Computed values

single Mo adatom on Cu(111) with 0.25 ML Ge substituted into the top layer by DFT (PBEsol) (remark: not checked against measurements; the added element's arrangement is assumed) => activation energy for adatom hopping along the easiest direction 0.108 eV
individual Ge atom on the (0001) surface of Ru by r²SCAN+rVV10 (remark: this method missed its lab check on barriers) => activation energy for adatom hopping along the easiest direction 0.257 eV
a single Zn adatom on Mo(110) by r²SCAN+rVV10 (remark: this method missed its lab check on barriers) => activation energy for adatom hopping along the easiest direction 0.267 eV
isolated Ru adatom on a pseudomorphic Ag monolayer on W(110) by r²SCAN+rVV10 (remark: not checked against measurements; the clean slab's structure differs between functionals; the added element's arrangement is assumed) => activation energy for adatom hopping along the easiest direction 0.279 eV, energy barrier for the exchange mechanism with a surface atom 0.793 eV